| Crystal | Space group | Case | Functional | Remark | Result |
|---|---|---|---|---|---|
| amorphous In-Ga-Zn oxide (In:Ga:Zn = 2:1:3) | - | Zn atom (bonded to 3 O; to 4 O without the defect; 2.43 Å from the defect) at interstitial H (charge -1; as a hydroxyl; nearest metals Zn at 2.1 Å, Zn at 2.3 Å, Zn at 2.4 Å, In at 2.5 Å and In at 2.7 Å) | HSE06 on r2SCAN geometries | such values missed their lab check; a learned potential made the glass; the structure isn't a minimum in HSE06; metals trap two of the electrons, and in HSE06 such forms are almost never as stable as charge +1; includes a lasting rearrangement of the glass | ⁶⁷Zn quadrupole coupling constant (C_Q) -14.5 MHz |
| AlN | - | complex of an O-for-N substitution and a Zr-for-Al substitution, charge -1, spin 1/2, about Cs symmetry, nucleus: Al with 3 N at 1.93 to 1.96 Å, 2.7 Å from the atom with the most spin | PBEsol on HSE06 geometries | the isotropic part lacks core polarization | isotropic hyperfine parameter a for ²⁷Al -45.0 MHz; ²⁷Al anisotropic hyperfine constant b (A∥ = a + 2b) -4.14 MHz |
| amorphous multicomponent oxide with In, Ga and Zn cations in a mole ratio of 1:3:6 | - | Zn atom (bonded to 4 O; 3.48 Å from the defect) at interstitial H (charge -1; as a hydroxyl; nearest metals Zn at 2.4 Å, Ga at 2.4 Å, Ga at 2.6 Å, Ga at 2.8 Å and Zn at 3.1 Å) | r2SCAN meta-GGA | not checked against measurements; a learned potential made the glass; metals trap two of the electrons, and in HSE06 such forms are almost never as stable as charge +1; without the cell's charged background, about 0.2 eV higher per unit of positive charge; with the core hole its sign may differ | Zn 1s XPS binding energy shift (initial-state approximation) referenced to the mean of all Zn sites in the defect-free film 0.07 eV; Zn 1s binding energy shift in the initial-state approximation, relative to the same atom without the defect -0.28 eV |
| amorphous indium-gallium oxide (1:2 In:Ga) | - | Ga atom (bonded to 5 O; to 4 O without the defect; 2.66 Å from the defect) at interstitial H (charge +1; as a hydroxyl; nearest metals Ga at 2.3 Å, In at 2.6 Å, In at 2.6 Å, Ga at 2.7 Å and Ga at 2.7 Å) | HSE06 on r2SCAN geometries | such values missed their lab check; a learned potential made the glass | C_Q (e²qQ/h) of ⁷¹Ga 15.6 MHz |
| Ta + Hg system (two neutral atoms in free space) | - | ΔE = E_pair − ΣE_atom, lowest electronic state identified | scalar-relativistic LDA | not checked against measurements | E_int at R = 0.45 Å 7684.0 eV; E_int at R = 0.5 Å 5384.1 eV; E_int at R = 0.6 Å 2740.9 eV; E_int at R = 0.7 Å 1510.2 eV; E_int at R = 0.8 Å 869.5 eV; E_int at R = 0.9 Å 517.4 eV |
| TiSi2 | No. 70 | dissolved V, Δμi ≤ 0 and vacancy E_f ≥ 0 as the only bounds on the rich limits, no limits from other compounds | PBEsol on r2SCAN geometries | not checked against measurements | equilibrium activation energy for diffusion by the interstitial mechanism, relative to its most stable site (Ti-rich limit) 3.08 eV; equilibrium activation energy for diffusion by the interstitial mechanism, relative to its most stable site (Si-rich limit) 5.09 eV |
| fifth transition state in the aqueous cleavage of the Si-N bond of Si(CH3)(NH2)2-NHSiH3 (a cluster model of SiCN) by two HF | - | 3 further explicit waters, etchant at 1 mol/L, its parts already together, associative path; at this point: H transfer | ωB97M-V/SMD//B3LYP-D4 | - | Wiberg bond index of the Si–N bond to the leaving group 0.41; partial charge on the central Si from IAO population analysis 1.73 e; IAO charge q(N) of the leaving atom -0.93 e |
| an isolated pair of neutral La and Re atoms | - | lowest electronic state found, classical scattering by the repulsive part of the potential, by centre-of-mass energy | scalar-relativistic CCSD(T) | not checked against measurements; less sure, as one determinant describes the pair poorly | σm at 300 eV 3.71 Å² |